| Compound | Space group | Theory | Result |
|---|---|---|---|
| FeSr3N3 | P63/m | PBEsol+DMFT at 600 K, paramagnetic | largest single-axis instantaneous local moment from dynamical mean-field theory 2.61 Bohr magnetons; largest long-time local moment (z component, paramagnetic DMFT) 2.2 Bohr magnetons; energy gap from paramagnetic DMFT 0.0 eV |
| MgBeC | P4/nmm | r2SCAN+rVV10 | D_calc 2.78 g/cm^3; energy relative to competing phases 176 meV per atom; atomization energy per atom 4.44 eV per atom |